First-principles data

* MnP-type PdGe (space group Pnma, no. 62), (010) surface, 3.6 Å film: PBE (remark: doubtful: it includes the strain energy of another functional's geometry) surface energy 0.8 J/m²
* TiAu2 (space group I4/mmm), (001) surface, 4.2 Å film: PBEsol surface energy 1.7 J/m²
* Mg5ZnO6 (space group C2/m, no. 12), (100) surface, 19.2 Å film: LDA (remark: doubtful: it includes the strain energy of another functional's geometry) surface energy 1.2 J/m²
* zinc blende GdO, (110) surface, 5.7 Å film: MACE-MPA-0 (machine-learned potential) (remark: not the ground state) surface energy 0.6 J/m²